Computed values

Q: What does r²SCAN+rVV10 on rev-vdW-DF2 geometries give for an ordered monolayer of the sulfonic acid C6H6O3S (R-SO3H → RSO3* + ½ H2, R = phenyl) on bare Rh(111) (4.6 molecules per nm², 2 per cell) (remark: this kind of calculation missed its lab check; such changes were mostly too negative)?
A: The change in work function after coating (Δφ) is -2.74 eV.

Task: estimate the DFT-r2SCAN result for dissolved Os in ScAl3 (space group Pm-3m) (chemical potentials bounded by the elemental phases or spontaneous vacancy formation, competing compounds not considered) (remark: this method missed its lab check).
Answer: equilibrium activation energy for diffusion by the Al vacancy mechanism, relative to its most stable site (Al-rich limit) 3.86 eV and equilibrium activation energy for diffusion by the Al vacancy mechanism, relative to its most stable site (Sc-rich limit) 3.21 eV

Q: What does r²SCAN on r²SCAN+rVV10 geometries give for a free-standing (0001) film of 7 cation layers cut from wurtzite (P63mc) AlN (2×2 cell, with 3 × (OH⁻ added on the positive face and H⁺ added on the negative face), doped with 1 Ga for Al per 33 Å² cell, dopants in the middle layers) (remark: not checked against measurements)?
A: The solution energy (taking up wurtzite GaN and giving off wurtzite AlN) is 0.030 eV per Ga.

Q: What does HSE06 on r²SCAN geometries give for an O atom (bonded to 2 Ga and 1 Zn; 3.41 Å from the defect) at an O vacancy (charge +2; the missing O was bonded to 4 Zn; nearest metals Zn at 1.8 Å, Zn at 2.1 Å, Zn at 2.4 Å, Zn at 2.5 Å and Ga at 3.0 Å) in amorphous Ga-Zn oxide (Ga:Zn = 1:1) (remark: such values missed their lab check; a learned potential made the glass)?
A: The C_Q (e²qQ/h) of ¹⁷O is 5.51 MHz.

Q: What does rev-vdW-DF2 give for Ni_3 on a bare (110)-oriented rutile TiO2 substrate (lowest-lying isomer found, unreacted with the support) (remark: the same calculation in r2SCAN+rVV10 missed its lab check; the program warned about an electronic state; depends on the slab's thickness)?
A: The E_bind per atom, free-atom reference (positive = stable) is 3.11 eV.

Task: estimate the CCSD(T)//ωB97X-D3(BJ) result for the gas-phase dissociation SbMe2(NHtBu) → SbMe(NHtBu) + CH3 (remark: not checked against measurements).
Answer: BDE at 0 K 2.44 eV

Q: What does harmonic transition-state theory on optB88-vdW//rev-vdW-DF2 give for H abstraction from adsorbed BH2OC(CF3)(CHC(CF3)(O)), giving BHOC(CF3)(CHC(CF3)(O))* + H*, on Ru(0001) (remark: the same calculation in rev-vdW-DF2 missed its lab check on barriers; a lower, chelated state may have been missed; DFT didn't follow the whole path)?
A: The log10 k_fwd (s⁻¹) at 200 °C is 11.7, the log10 k_fwd (s⁻¹) at 300 °C is 11.8 and the log10 k_fwd (s⁻¹) at 400 °C is 11.9.

Task: estimate the DFT-HSE06 result for Al_Y-V_O in cubic Y2O3 (space group Ia-3) (charge +1, spin 1/2, on the Y site with 6 O at a mean 2.28 Å, about C1 symmetry, nucleus: Y with 5 O at 2.20 to 2.34 Å, 4.1 Å from the atom with the most spin).
Answer: spin-up minus spin-down electron count in the atom's Voronoi cell 0.218 electrons, PAW-sphere s spin population of the atom 0.015 electrons, p contribution to the site's PAW-sphere spin magnetisation 0.037 electrons, atomic d spin population ρd (PAW sphere) 0.061 electrons and f-orbital spin population in the atom's PAW sphere 0.002 electrons